{"formula": "Zn at the Σ3 (111)[1-10] symmetric tilt grain boundary (coherent twin) in fcc Ir", "case": "substituting for Ir, 5.21 solute atoms per nm²", "xc": "LAK + Landauer transport", "remark": "the same calculation in r2SCAN missed its lab check on pure metals' clean boundaries; may not be converged", "increase in resistance-area product over the clean boundary [fΩ m²]": 0.534, "area-specific resistance [fΩ m²]": 0.634, "mean probability of electron backscattering at the interface [%]": 54.1, "specific Landauer conductance (per unit area) [×10¹⁵ S/m²]": 0.8536}